First-principles data

a-InGaZnO4 (low density, 4.75 g/cc), O atom (bonded to 1 In and 2 Zn; 2.65 Å from the defect) at an O vacancy holding two H (charge +2; as one H on metal and a hydroxyl; the missing O was bonded to 2 In and 1 Zn; nearest metals In at 2.0 Å, Zn at 2.5 Å, Zn at 2.8 Å, Zn at 3.7 Å and Ga at 4.0 Å) by r²SCAN (remark: not checked against measurements; a learned potential made the glass; includes a lasting rearrangement of the glass; without the cell's charged background, about 0.2 eV higher per unit of positive charge; with the core hole its sign may differ) -> O 1s binding energy shift without final-state effects, relative to the O average in the defect-free film 0.30 eV, O 1s BE shift (initial state only, same atom, defective minus pristine) 0.74 eV